Within optB88-vdW//r2SCAN+rVV10, the reaction MoF6 → MoF5* + F* on H-terminated Ru(0001) with one H atom in every fcc hollow (lateral cell area: 1.01 nm²) (remark: r2SCAN+rVV10 missed its lab check on barriers; the saddle may be that of another motion) is found to have a transition-state energy relative to the separated reactants of 1.02 eV.
Within transition-state theory on r2SCAN+rVV10, tetraisopropoxohafnium adsorbed on distorted bare cubic TaN(100) surface (at a gas pressure of 10 Pa, in a 1.54 nm² simulation cell) (remark: not checked against measurements; a structure isn't fully relaxed; the ideal slab's distortion is peculiar to this cell) is found to have a log10 θ_mol,eq (fractional, non-reactive) at 250 °C of 0.0.
Within r2SCAN+rVV10, an inhibitor layer of benzoic acid (bound by PhCOOH + OH* → C7H5O2* + H2O) on amorphous HfO2 with 6.7 OH per nm² (1.19 nm² cell, 0.8 molecules per nm²) (remark: one patch of a glass that a learned potential made) is found to have a top of the occupied states of the slab on the absolute (vacuum) energy scale of -5.31 eV and a slab CBM vs. vacuum of -2.16 eV.
Within rev-vdW-DF2//r2SCAN+rVV10, the reaction C5H14NSi* → CH2* + C4H12NSi* at a full inhibitor layer of (dimethylamino)trimethylsilane (bound by SiMe3(NMe2) → SiC5H14N* + ½ H2; 2.0 per nm²) on bare Cu(100) slab (lateral cell area: 1.01 nm²) (remark: r2SCAN+rVV10 missed its lab check on layers' densities and losses; an unconfirmed saddle) is found to have an activation barrier of 0.99 eV.
The reaction O-H* + SiH2Cl2 → O-SiH2Cl* + HCl on OH-terminated amorphous Al₂O₃ (7.2 OH nm⁻²) (at a gas pressure of 10 Pa, in a 1.11 nm² simulation cell) was studied in transition-state theory on ωB97M-V//r2SCAN+rVV10 (remark: r2SCAN+rVV10 missed its lab check on sticking probabilities; a lower path may exist; an adduct forms first, over the path's highest saddle; one patch of a glass that a learned potential made; other bonds change too; the saddle covers only part of the step; the slab has a lower form), where its log10 of the reactive sticking coefficient at 250 °C equals -1.2.
Within transition-state theory on r2SCAN+rVV10, the reaction MoO2Cl2 → MoO2Cl* + Cl* at a full inhibitor layer of CF3C2H4SH (bound by CF3C2H4SH → C3H4SF3* + ½ H2; 5.9 per nm²) on bare Mo(110) slab (at a gas pressure of 10 Pa, in a 1.54 nm² simulation cell) (remark: not checked against measurements; from a constrained structure, not a true saddle; the inhibitors move aside, over an unknown barrier; the rate leaves out the wait in a deeper state, so may be far too fast; the top may be a constrained point on the way into the layer; with estimated vibrations) is found to have an Arrhenius activation energy at 400 °C, relative to the adsorbed state of 3.04 eV, a log10 A (s⁻¹), reaction from the adsorbed state, 400 °C of 12.2, a log10 of the forward rate constant from the adsorbed state (s⁻¹) at 400 °C of -10.6, a common logarithm of the rate coefficient for the reverse process (per second) at 400 °C of -25.0 and a log10 of the reactive sticking coefficient at 400 °C of -25.7.
Within transition-state theory on r2SCAN+rVV10, the reaction [C6H3N3]H* + RuO4 → [C6H3N3]ORuO2(OH)* at a full inhibitor layer of benzotriazole (bound by benzotriazole → C6H4N3* + ½ H2; 5.0 per nm²), less one molecule per cell, on bare (100) face of TiN (at a gas pressure of 10 Pa, in a 1.78 nm² simulation cell) (remark: not checked against measurements; the adsorbed precursor is ionized, so this holds only at about one per cell; with estimated vibrations) is found to have a log10 of the site-normalised net rate (s⁻¹) at 250 °C, parallel reactions not considered of -3.9 and a log10 of the site-normalised net rate (s⁻¹) at 350 °C, parallel reactions not considered of -3.4.
Within ωB97M-V//r2SCAN+rVV10, the reaction OMe* + MoOCl4 → Cl* + MoOCl3(OMe) on low-cristobalite SiO₂(101) carrying 4.9 surface-bound OCH₃ species per nm² (lateral cell area: 1.63 nm²) (remark: r2SCAN+rVV10 missed its lab check on barriers) is found to have an activation barrier from the adsorbed state of 1.49 eV and a transition-state energy relative to the separated reactants of 0.68 eV.
The reaction Si-H* + Hf(MeCp)2Me(OMe) → Si-Me* + HfH(MeCp)2(OMe) (Hf(MeCp)2Me(OMe) = methoxo(methyl)bis(methylcyclopentadienyl)hafnium) on Si(110) slab with one H adsorbed on each Si atom of the top layer (lateral cell area: 1.25 nm²) was studied in r2SCAN+rVV10, where its Si–C separation at the saddle point for the bond that forms equals 1.96 Å, its Hf–H separation at the saddle point for the bond that forms equals 2.98 Å, its dTS(Si–H) of the bond cleaved in the reaction equals 1.62 Å and its lower bound on the imaginary frequency of the transition state equals 84 cm⁻¹.
Within optB88-vdW//r2SCAN+rVV10, the reaction Si-H* + MoOCl4 → Si-Cl* + MoHOCl3 on hydrogen-passivated Si₀.₅Ge₀.₅(100)-(2×1) surface with a single H on every dimer atom (lateral cell area: 1.22 nm²) (remark: r2SCAN+rVV10 missed its lab check on barriers; a higher saddle may lie on the way; a lower path may exist; an electron probably moves on adsorption; one random arrangement of the alloy) is found to have an activation barrier from the adsorbed state of 0.95 eV.
Within transition-state theory on ωB97M-V//r2SCAN+rVV10, H2 adsorbed on AlN(0001), with NH2 on three in four of the top Al atoms and NH3 on the rest, carrying the product of N-H* + Ru(acac)2(CO)2 → N-Ru(acac)(CO)2* + Hacac (1.00 nm² cell, gas at 10 Pa) (remark: not checked against measurements; the polar slab has an unscreened field; the precursor's own reaction is doubtful) is found to have a log10 θ_mol,eq (fractional, non-reactive) at 250 °C of -7.8.
Dicarbonyl(methylcyclopentadienyl)(nitrosyl)molybdenum adsorbed on a full inhibitor layer of aniline (bound by aniline → C6H6N* + ½ H2; 2.7 per nm²) on bare W(110) slab (lateral cell area: 1.48 nm²) was studied in r2SCAN+rVV10 (remark: not checked against measurements), where its E_ads of the molecule (negative = bound) equals -0.89 eV.
The reaction Hf(MeCp)2Me(OMe) → Hf(MeCp)2(OMe)* + Me* (Hf(MeCp)2Me(OMe) = methoxo(methyl)bis(methylcyclopentadienyl)hafnium) on bare C54 TiSi₂(001) surface (lateral cell area: 1.57 nm²) was studied in r2SCAN+rVV10 (remark: this method missed its lab check on barriers; the saddle may be that of another motion; the slab has a lower form), where its transition-state energy relative to the separated reactants equals -1.48 eV.
Within optB88-vdW//r2SCAN+rVV10, the reaction Ru(tmm)(CO)3 → Ru(tmm)(CO)2* + CO (Ru(tmm)(CO)3 = tricarbonyl(trimethylenemethane)ruthenium) at a full inhibitor layer of pyridine (bound by pyridine → pyridine*; 1.9 per nm²) on disordered RuO₂ layer on Ru(0001), with 3.8 OH per nm² (a model of ruthenium's native oxide) (lateral cell area: 1.57 nm²) (remark: not checked against measurements; from a constrained structure, not a true saddle; its electronic state is in doubt; one patch of a glass that a learned potential made; the reference layer relaxed to a lower form; the true top may be higher) is found to have a transition-state energy relative to the separated reactants of 0.37 eV, an activation barrier from the adsorbed state of 1.57 eV and a change in transition-state energy due to the inhibitor (inhibited − uninhibited, most favorable site on each) of 0.08 eV.
Within transition-state theory on HSE06-D3(BJ)//r2SCAN+rVV10, HfCl4 adsorbed on a full inhibitor layer of butylphosphonic acid (bound by BuPO3H2 + OH* → PC4H10O3* + H2O; 1.4 per nm²), less one molecule per cell, on amorphous WO₃ with 4.1 OH/nm² (model of the native oxide on W) (at a gas pressure of 10 Pa, in a 1.46 nm² simulation cell) (remark: not checked against measurements; one patch of a glass that a learned potential made; with estimated vibrations) is found to have a log10 θ_mol,eq (fractional, non-reactive) at 250 °C of -1.1.
(1-ethyl-1,4-cyclohexadiene)(ethylbenzene)ruthenium adsorbed on a-Si₂N₂O (NH₂: 1.7 nm⁻², OH: 3.4 nm⁻², NH: 3.4 nm⁻²) (lateral cell area: 1.18 nm²) was studied in r2SCAN+rVV10 (remark: one patch of a glass that a learned potential made; the slab has a lower form), where its nearest-neighbor distance from the molecule's C to surface H equals 2.25 Å, its maximum Ru-C bond elongation upon adsorption equals 3 % and its total Bader charge of the adsorbed molecule equals 0.01 e.
The reaction MoF6 → MoF5* + F* on GaN(0001), with OH on three in four of the top Ga atoms and H2O on the rest (1.05 nm² cell, gas at 10 Pa) was studied in transition-state theory on rev-vdW-DF2//r2SCAN+rVV10 (remark: this method missed its lab check on sticking probabilities; includes a surface proton's move; other bonds change too; the polar slab has an unscreened field; the saddle may be that of another motion; the slab has a lower form; with estimated vibrations), where its log10 of the forward rate constant from the adsorbed state (s⁻¹) at 250 °C equals 1.7.
The reaction CoCp2 → C10H9Co* + H* (by C-H scission; CoCp2 = bis(cyclopentadienyl)cobalt) at a full inhibitor layer of butanethiol (bound by BuSH → C4H9S* + ½ H2; 6.1 per nm²) on bare Co(0001) slab (at a gas pressure of 10 Pa, in a 1.47 nm² simulation cell) was studied in transition-state theory on optB88-vdW//r2SCAN+rVV10 (remark: not checked against measurements; a surface atom is drawn up, over an unknown barrier; from a constrained structure, not a true saddle; its electronic state is in doubt; with estimated vibrations), where its log10 of the forward rate constant from the adsorbed state (s⁻¹) at 250 °C equals -40.6.
The reaction [C2H3O2]* + Hf(NMe2)4 → NMe2* + [C2H3O2]Hf(NMe2)3* (Hf(NMe2)4 = tetrakis(dimethylamido)hafnium) at a full inhibitor layer of acetic acid (bound by AcOH → C2H3O2* + ½ H2; 7.2 per nm²) on bare Pt(111) slab (at a gas pressure of 10 Pa, in a 1.67 nm² simulation cell) was studied in transition-state theory on r2SCAN+rVV10 (remark: not checked against measurements; a structure isn't fully relaxed; from a constrained structure, not a true saddle; the final products' energy is unknown; with estimated vibrations), where its log10 of the site-normalised net rate (s⁻¹) at 150 °C, parallel reactions not considered equals -37.6, its log10 of the site-normalised net rate (s⁻¹) at 250 °C, parallel reactions not considered equals -31.6 and its log10 of the site-normalised net rate (s⁻¹) at 350 °C, parallel reactions not considered equals -27.5.
The reaction O-[C5H13O2Si]* + HfCl4 → O-HfCl3* + [C5H13O2Si]Cl* at a full inhibitor layer of trimethoxy(propyl)silane (bound by Si(nPr)(OMe)3 + H* → SiC5H13O2* + CH4O; 2.0 per nm²) on amorphous TiO2 with 4.1 OH per nm² (1.46 nm² cell, gas at 10 Pa) was studied in transition-state theory on r2SCAN+rVV10 (remark: not checked against measurements; from a constrained structure, not a true saddle; one patch of a glass that a learned potential made; the top may be a constrained point on the way into the layer; with estimated vibrations), where its log10 A (s⁻¹), reaction from the adsorbed state, 250 °C equals 13.4 and its log10 of the forward rate constant from the adsorbed state (s⁻¹) at 250 °C equals 2.4.
The reaction N-H* + Hf(NMe2)4 → N-Hf(NMe2)3* + HNMe2 (Hf(NMe2)4 = tetrakis(dimethylamido)hafnium) at a full inhibitor layer of (3-aminopropyl)triethoxysilane (bound by APTES → SiC9H22NO3* + H*; 1.7 per nm²) on amorphous Si₃N₄, surface groups: 4.3 NH₂/nm² + 4.3 NH/nm² (lateral cell area: 1.16 nm²) was studied in optB88-vdW//r2SCAN+rVV10 (remark: not checked against measurements; its edge-sharing tetrahedra may be unusually reactive; one patch of a glass that a learned potential made; the reference layer relaxed to a lower form; the slab has a lower form), where its reaction energy to the adsorbed products, relative to the separated reactants equals -1.38 eV.